First-principles data

| formula | functional | unit-cell parameter a [angstrom] | experiment |
|---|---|---|---|
| δ′-LiAl₃ | r²SCAN | 4.0009 | a = 4.01 Å (δ' (L1_2), precipitate in Al-Li alloys) |